Computed values

compound; system; theory; zero-point correction to the activation barrier (from the adsorbed state) [eV]; zero-point correction to the transition-state energy (relative to the separated reactants) [eV]; zero-point correction to the adsorption energy before reaction [eV]; zero-point correction to the reaction energy (from the separated reactants to the separated products) [eV]
α-quartz SiO2(10-10) with 7.6 vicinal silanols per nm²; "etch step (*O)SiF3 + HCl(g) → *OH + SiClF3(g) (HCl breaking the last Si-O back bond; once the site has reacted with 2 HF), 1.31 nm² cell"; r²SCAN+rVV10; 0.05; 0.12; 0.06; 0.11